Calculated properties

Calculations on TiVO4 (Pmc2_1, No. 26) with GGA-PBEsol (remark: without LO-TO splitting) yield a highest Γ-point phonon frequency of 906 cm-1.
Calculations on TlCl2Br (Cm) with rVV10 (remark: without LO-TO splitting) yield a highest Γ-point phonon frequency of 222 cm-1.